First-principles data

h-BN (P6$_3$/mmc, no. 194), -1% uniaxial strain parallel to [1$\bar{1}$00] by GW (G0W0@PBE) → calculated band gap 5.12 eV; vs measured: unstrained BN (hexagonal, P63/mmc): band gap 5.8 eV (298 K)